{"compound": "orthorhombic NaTa₃N₅", "space_group": "Cmcm", "method": "HSE06 with spin–orbit coupling", "intrinsic charge-carrier density (n_i, 300 K) [cm⁻³]": 2.7e+21, "intrinsic charge-carrier density (n_i, 600 K) [cm⁻³]": 2.8e+21, "intrinsic charge-carrier density (n_i, 900 K) [cm⁻³]": 2.9e+21}